Calculated properties

We ran BEEF-vdW on Ge$_2$C in #138 and found that its density is 5.26 g/cm³.
We ran DFT (r2SCAN) on LiPa7As4S12 in P1 and found that its density is 6.49 g/cm³, its energy above competing phases is 98 meV/atom and its cohesive energy is 5.44 eV/atom.